First-principles data

rev-vdW-DF2 gives a neutral Al vacancy (site 1 of 2) in TiRu4Al3 [I4/mmm] (32-atom cell) a DOS near E_F (about ±0.4 eV) of 0.807 states/eV per atom. r²SCAN+SOC predicts that a neutral niobium-site vacancy (V_Nb) (site 5 of 6) in TaNb6MoC4 [P3m1] (48-atom supercell, referenced to the pure elements) (remark: doubtful: it includes the strain energy of another functional's geometry) has an E_form of 4.90 eV.